First-principles data

r2SCAN+rVV10 run on La4Ti3O12 (R-3) finished: E_f = -3.72 eV atom⁻¹
r2SCAN meta-GGA run on wurtzite aluminum nitride (P63mc) finished: hydrogenic donor ionization energy E_D = 71.8 meV, a_B* of a hydrogen-like donor = 12.2 Å, static dielectric constant for point-charge screening = 8.1
derived from HSE06, and from the study of doping limits (r2SCAN, against HSE06's band edges) run on corundum-type indium oxide (R-3c) finished: energy span from the hole-doping limit to the electron-doping limit = 3.92 eV
r2SCAN+rVV10 run on Cu2SiTe3 (Cc), neutral vacancy on the copper sublattice, at the Cu-rich extreme finished: defect formation energy = -0.13 eV
DD-RSH-CAM run on K6Si2O7 (P21/c) finished: calculated band-gap energy = 7.94 eV
r2SCAN meta-GGA run on ZrGeTe3 (R-3) finished: net spin moment = 0.00 μB per atom
r2SCAN+rVV10 run on K2SnSe3 (P-1) finished: mean atomic volume = 32.6 Å^3/atom
an independent-particle absorption spectrum (r2SCAN, shifted to HSE06's gap) run on ZnGa2SiAs4 (I-42m), gap: HSE06, wavelength: 589, thickness: 500 finished: calculated offset of the absorption edge above E_g = 0.09 eV, n(589 nm) = 3.75, birefringence at 589 nm = 0.047
r2SCAN meta-GGA run on Mg4HgS5 (I4/m) finished: mean atomic volume = 18.5 Å^3/atom
HSE06 hybrid DFT run on ZnIn2GeN4 (Pmn21) finished: calculated band-gap energy = 1.71 eV
r2SCAN, quasi-harmonic to first order run on B2 NiAl (Pm-3m) finished: α_V/3 at room temperature (r2SCAN) = 11.4 10⁻⁶/K, mean linear CTE (300–1000 K, r2SCAN) = 12.4 10⁻⁶/K, mode-averaged Grüneisen parameter at room temperature calculated with the r²SCAN functional = 1.86, r2SCAN thermal pressure coefficient at room temperature = 5.87 MPa/K [measured: linear thermal expansion coefficient 15.1 10⁻⁶/K (B2 (CsCl type))]
r2SCAN+U, scaled to measurement run on Mg3Se2S (Cc) finished: r2SCAN+U-derived photon energy of Mn(II) emission = 2.41 eV
SCAN run on scandium oxide (R-3c) finished: mass per unit volume = 3.94 g/cm^3 [measured: Sc2O3 (cubic, Ia-3): density 3.86 g/cm³ (293 K)]
r2SCAN meta-GGA run on YNi4In6 (P-6m2), (30-31) surface, NM calculation finished: surface energy γ = 1.03 J/m²
r2SCAN meta-GGA run on Ta2V3Si (P63/mmc), helium in an interstitial position finished: binding energy of a single interstitial He atom = -3.45 eV, relaxation volume of one He interstitial = 5.6 Å^3, ΔM_tot of the cell on adding one He atom = 0.00 μB
r2SCAN meta-GGA run on Cu2GeSe2S (Imm2), (100) surface finished: vacuum work function = 5.34 eV
r2SCAN+rVV10 run on Zr5Te4 (I4/m) finished: shear modulus of elasticity = 37 GPa, tensile modulus = 95 GPa
r2SCAN meta-GGA run on MoSb2 (C2/m) finished: mass per unit volume = 8.75 g/cm^3, formation energy ΔE_cp relative to the most competing phases = 6 meV/atom, E_coh = 3.57 eV atom⁻¹, N(E_F) = 0.32 per eV per atom
r2SCAN+rVV10 run on Ba2Ga3Ge (Fmmm), (012) surface finished: vacuum work function = 3.14 eV
r2SCAN meta-GGA run on Sc3V2Si3 (P63/mcm), (11-22) surface finished: surface energy γ = 1.72 J/m²
r2SCAN meta-GGA run on Pd7B3 (P63mc), hydrogen in an interstitial position finished: binding energy of a single interstitial H atom = -0.15 eV, relaxation volume of one H interstitial = 3.4 Å^3, ΔM_tot of the cell on adding one H atom = 0.00 μB
TASK run on Cu2B2SeS3 (C2) finished: calculated direct–fundamental bandgap difference (TASK) = 0.00 eV
r2SCAN+rVV10 run on La2GaTe (R-3m), neutral vacancy on the tellurium sublattice finished: ΔM_tot per vacancy = 0.00 μB
r2SCAN meta-GGA run on PdPt2Bi2 (R-3m) finished: B_0 = 120 GPa
r2SCAN meta-GGA run on Ba2ZnTeO6 (C2/m) finished: mean atomic volume = 14.1 Å^3/atom
r2SCAN+rVV10 run on Ca3SnSe4 (Pm-3m) finished: calculated smallest valence-to-conduction band separation at the same k-point = 0.21 eV
r2SCAN meta-GGA run on Pb2As2O5 (P21/c) finished: E_f = -1.35 eV atom⁻¹
the study of a defect in HSE06 (with r2SCAN's lattice and size correction) run on Bi3VO7 (P-1), lithium in an interstitial position finished: donor level below the CBM (HSE06) = 1.28 eV, E_A − E_VBM of the defect (HSE06) = 3.19 eV, distance of the deepest charge transition level from the closer band edge, calculated with HSE06 = 1.28 eV
r2SCAN meta-GGA run on Ti3GeN2 (P63/mmc) finished: Wulff-shape surface energy Σγ_hkl A_hkl/ΣA_hkl = 1.83 J/m², Wulff area fraction of the main facet family = 37 %, flatness of the Wulff polyhedron = 1, elongation of the crystal's equilibrium form = 1.47, Wadell sphericity of the Wulff polyhedron = 0.93, energy of formation for a particle 5 nanometres in size = -1.335 eV atom⁻¹
r2SCAN meta-GGA run on LaNiGeH (P4/nmm), (201) surface, NM calculation finished: vacuum work function = 3.59 eV
r2SCAN meta-GGA run on tetragonal calcium tungstate finished: band gap temperature coefficient near 300 K at fixed lattice (r2SCAN phonons) = -1.023 meV/K
r2SCAN meta-GGA run on ZnZr6N4 (Cmcm), neutral vacancy on the nitrogen sublattice finished: ΔM_tot per vacancy = 0.00 μB